First-principles data

Formula; Space group; Case; Method; Surface energy [J/m²]
AlAuHf(10-10) surface; P-62m; film thickness 17.5 Å; r2SCAN+D3(BJ)-ATM; 2.28